{"formula": "(11-21)-oriented CaRh3Zn2 surface", "sg": "P6/mmm", "xc": "PBEsol", "work function [eV]": 4.3}
{"formula": "alpha-ThP2O7", "xc": "HSE06", "calculated band gap [eV]": 7.3}
{"formula": "Ag4MgCd8In3Se15I", "sg": "Pm", "xc": "HSEsol", "calculated band gap [eV]": 1.2}
{"formula": "(100)-oriented Hf2NbO2N3 surface", "sg": "Cmcm", "xc": "r²SCAN", "surface energy [J/m2]": 1.1}
{"formula": "NbReO6", "sg": "P21", "xc": "HSE06", "calculated band gap [eV]": 2.7}
{"formula": "CrAl3C3", "sg": "P63/mmc", "case": "compare: mixture", "xc": "RPBE", "volume in RPBE [Å³ per atom]": 11.05, "formation energy in RPBE [eV per atom]": 0.067, "largest moment on an atom in RPBE [μB]": 2.41}
{"formula": "NaLiCd2Al2F12", "sg": "P312", "xc": "r2SCAN+rVV10", "calculated band gap [eV]": 5.8}
{"formula": "(010)-oriented SrLa8Zr7N16 surface", "sg": "P1", "xc": "r²SCAN", "surface energy [J/m2]": 1.1}
{"formula": "CuIn4Nb5O20", "sg": "P2/c", "xc": "r²SCAN", "volume [Å³/atom]": 12}
{"formula": "InPO4", "sg": "Imma", "xc": "HSE06", "calculated band gap [eV]": 5.1, "lab value": "InPO4 (orthorhombic, Cmcm): band gap = 4.5 eV"}
{"formula": "EuF2", "sg": "Pnma", "xc": "r²SCAN", "bulk modulus [GPa]": 77, "lab value": "EuF2 (fluorite, Fm-3m): bulk modulus = 64.4 GPa (300 K, adiabatic, ultrasonic pulse)"}
{"formula": "NaLiSiB3", "sg": "R-3m", "xc": "r²SCAN", "mean surface energy of the equilibrium shape [J/m²]": 0.60, "share of the equilibrium shape on its main form of face [%]": 72, "flatness of the equilibrium shape": 4.66, "elongation of the equilibrium shape": 1, "sphericity of the equilibrium shape": 0.63, "formation energy of a 5 nm particle [eV per atom]": -0.079}
{"formula": "LiRhZnSi", "sg": "F-43m", "xc": "r²SCAN", "density [g/cm³]": 6.63, "cohesive energy [eV/atom]": 3.78, "states at Fermi level [per eV per atom]": 0.352}
{"formula": "Lu12V8C19", "sg": "R-3m", "xc": "r²SCAN", "energy of formation [eV/atom]": -0.6}
{"formula": "Ti3VC4", "sg": "Pm-3m", "xc": "r²SCAN", "volume [Å³/atom]": 10}
{"formula": "Cu2CdGeTeS3", "sg": "Cm", "xc": "r2SCAN+rVV10", "volume [Å³/atom]": 21}
{"formula": "Ba2ZnHfGeO3", "sg": "P4/nmm", "xc": "PBEsol", "volume [Å³/atom]": 18}
{"formula": "KLa7Pt2Rh2Te6", "sg": "P-3m1", "xc": "r2SCAN+rVV10", "density [g/cm³]": 7.17, "energy above competing phases [meV/atom]": 50, "cohesive energy [eV/atom]": 5.34, "states at Fermi level [per eV per atom]": 0.48}
{"formula": "Cs6W2O9", "sg": "Fm-3m", "xc": "r²SCAN", "volume [Å³/atom]": 27}
{"formula": "MnFeAl3Si", "sg": "Amm2", "xc": "r²SCAN", "density [g/cm³]": 5.00, "energy above competing phases [meV/atom]": 45, "cohesive energy [eV/atom]": 4.13}
{"formula": "WC-type TaN", "case": "no spin", "xc": "r²SCAN", "density [g/cm³]": 15.03, "cohesive energy [eV/atom]": 7.67, "states at Fermi level [per eV per atom]": 0.027, "lab value": "TaN (hexagonal, P-62m): cohesive energy = 7.8 eV per atom (atomization enthalpy at 298 K, thermochemical cycle); TaN (phase not stated): density = 13800 kg/m³"}
{"formula": "KNbN2", "sg": "C2/c", "xc": "r2SCAN+rVV10", "calculated band gap [eV]": 2.4}
{"formula": "CsBa11Th4Au24Zn8", "sg": "P6mm", "xc": "r²SCAN", "bulk modulus [GPa]": 53}
{"formula": "TaTe", "sg": "P4/nmm", "xc": "r2SCAN+rVV10", "energy of formation [eV/atom]": -0.1}